Computed values

At the DFT-r2SCAN level, Fe4Pd4Pt (I4/mmm) shows an interband ε2 (3 eV) of 14 and an interband ε2 (5 eV) of 5.5.

According to DFT-r2SCAN, Ga$_{7}$Sr$_{2}$Si (P$\bar{4}$m2, #115) has a permittivity at 633 nm (ε1) of 2.3 and a permittivity at 633 nm (ε2) of 26.

At the DFT-r2SCAN level, CrOBr2 (Immm) shows a mean spins with what they induce (Cr) of 2 μB.

According to DFT-r2SCAN, NiFeYP$_{2}$ (I$\bar{4}$m2, #119) has a states at the Fermi level per eV per atom of its element (Y 4d) of 0.31, a states at the Fermi level per eV per atom of its element (Fe 3d) of 0.65, a states at the Fermi level per eV per atom of its element (Ni 3d) of 0.26 and a states at the Fermi level per eV per atom of its element (P 3p) of 0.14.

At the DFT-r2SCAN level, Zn$_{4}$Pt$_{3}$Sr$_{2}$ (Cmce, #64) shows a resistivity times mean free path along worst axis of 31.6 ×10⁻¹⁶ Ω m².

At the DFT-r2SCAN level, Fr3KF4 (Cmmm) shows a mean Bader basin volume (Fr) of 39.1 Å³, a mean Bader basin volume (K) of 22.2 Å³ and a mean Bader basin volume (F) of 18.6 Å³.

At the DFT-r2SCAN level, Mo$_{4}$ZrY (F$\bar{4}$3m, #216) shows a mean Bader basin volume (Y) of 14.6 Å³, a mean Bader basin volume (Zr) of 15.9 Å³ and a mean Bader basin volume (Mo) of 20.8 Å³.

At the r2SCAN+rVV10 level, Cr$_{2}$Te$_{2}$ICl (Pmm2, #25) shows a sizes of spin moments (with spin-orbit coupling, Cr) of 3.08 μB, a sizes of spin moments (with spin-orbit coupling, Te) of 0.21 μB and a net spin moment (with spin-orbit coupling) of 6.12 μB per formula unit.

According to r2SCAN+rVV10, C2H5ClN6PbS (P21/c) has a nearest neighbours (N–H) of 1.02 Å, a nearest neighbours (C–N) of 1.32 Å, a nearest neighbours (C–S) of 1.71 Å, a nearest neighbours (H–Cl) of 2.25 Å and a nearest neighbours (Pb–N) of 2.42 Å.

At the DFT-r2SCAN level, LaMgSn6 (P4/mmm) shows a field gradient Vzz (La) of 1.99 ×10²¹ V/m², a field gradient's asymmetry (La) of 0.00, a quadrupole coupling size (La) of 9.92 MHz, a highest NQR line (La) of 2.13 MHz, a field gradient Vzz (Mg) of -0.50 ×10²¹ V/m² and a field gradient's asymmetry (Mg) of 0.00.

At the DFT-r2SCAN level, In$_{5}$Y$_{4}$Sr (P4/mmm, #123) shows a computed band gap of 0.00 eV.

At the r2SCAN+rVV10 level, K2Na2Sn3S8 (C2/c) shows a nearest neighbours (Sn–S) of 2.35 Å, a nearest neighbours (Na–S) of 2.76 Å and a nearest neighbours (K–S) of 3.14 Å.

According to DFT-r2SCAN, Ca5Ag2Zn (I4/mcm) has a reflectance (450 nm) of 69 %, a reflectance (550 nm) of 75 %, a reflectance (633 nm) of 76 % and a reflectance (650 nm) of 76 %.

At the r2SCAN+rVV10 shifted to the HSE06 gap level, Ag2CuCdBr6 (P1) shows a refractive index at long wavelengths of 2.57, an electronic permittivity of 6.62, a refractive index at 589 nm of 1.94, a birefringence at long wavelengths of 0.710, a birefringence at 589 nm of 0.254 and an onset of direct absorption at 1 per μm of 1.30 eV.

At the DFT-r2SCAN level, Pa$_{2}$CaF$_{11}$ (Ibam, #72) shows a states at the Fermi level per eV per atom of its element (Ca 3d) of 0.001, a states at the Fermi level per eV per atom of its element (Pa 6d) of 0.018, a states at the Fermi level per eV per atom of its element (Pa 5f) of 3.83 and a states at the Fermi level per eV per atom of its element (F 2p) of 0.012.

According to DFT-r2SCAN, Rb2In7Bi (P-4m2) has an absorption of a small sphere in water (400 to 700 nm) of 18 μm²/μm³ and an absorption of a small sphere in water (700 to 1350 nm) of 5.6 μm²/μm³.